Simulation summary

We ran AM05 on a neutral missing calcium atom (6-fold site) in Ca-Zn compound Ca$_{3}$Zn in Cmcm (supercell size: 24 atoms, chemical potential limit: Ca-rich) (remark: doubtful: it includes the strain energy of another functional's geometry) and found that its energy of formation is 1.45 eV. We ran DFT-PBEsol on a neutral oxygen interstitial in In$_{6}$GaPAs$_{6}$ in R3m (supercell size: 42 atoms, reference: pure elements) and found that its energy of formation is -0.83 eV. When a neutral Mo vacancy (site 4 of 4) in Mo5Cr3N8 in Pmm2 (32-atom cell, from the pure elements) is calculated with PET-OMat-S (machine-learned potential), the energy of formation is 0.35 eV. We ran DFT-PBEsol on a neutral missing nitrogen atom (next to 1 Ge) in Y$_{6}$ZnGeN$_{8}$ in P$\bar{4}$2m (supercell size: 32 atoms, reference: pure elements) (remark: doubtful) and found that its energy of formation is 2.39 eV. We ran DFT-PBEsol on a neutral oxygen interstitial in magnesium silver fluoride Mg$_{2}$AgF$_{5}$ in Cmcm (supercell size: 48 atoms, reference: pure elements) and found that its energy of formation is 2.37 eV. We ran DFT-HSE06 on a neutral Tl-on-Co antisite in TlCoCl3 in P63/mmc (30-atom cell, from the pure elements) (remark: doubtful: it includes the strain energy of another functional's geometry) and found that its energy of formation is 3.38 eV. We ran DFT-r2SCAN on a neutral missing copper atom in cesium scandium copper telluride CsSc$_{3}$Cu$_{2}$Te$_{6}$ in C2/m (supercell size: 36 atoms, reference: pure elements) and found that its energy of formation is 0.35 eV. When a neutral C vacancy (site 6 of 7) in Sn2Si6C7Ge in R3m (48-atom cell, from the pure elements) is calculated with DFT-HSE06 (remark: doubtful: it includes the strain energy of another functional's geometry), the energy of formation is 3.79 eV. We ran AM05 on a neutral selenium interstitial in scandium sesquiselenide in P$\bar{3}$1c (supercell size: 40 atoms, chemical potential limit: Se-rich) (remark: doubtful: it includes the strain energy of another functional's geometry) and found that its energy of formation is 1.12 eV. When a neutral iron-on-lanthanum antisite defect in lanthanum titanium iron oxide LaTi$_{2}$FeO$_{6}$ in R3 (supercell size: 40 atoms, reference: pure elements) is calculated with BEEF-vdW (remark: doubtful: it includes the strain energy of another functional's geometry), the energy of formation is 5.20 eV. When a neutral zirconium interstitial in ordered Zr$_{0.2}$Ti$_{0.8}$S$_{2}$ in P$\bar{3}$m1 (supercell size: 45 atoms, reference: pure elements) is calculated with SevenNet-l3i5+D3(BJ) (machine-learned potential) (remark: doubtful: the cell, or its vacuum, may be too small for this result), the energy of formation is -3.53 eV. When a neutral missing hydrogen atom in YHBr$_{2}$ in R3m (supercell size: 28 atoms, reference: pure elements) is calculated with rVV10, the energy of formation is 1.14 eV.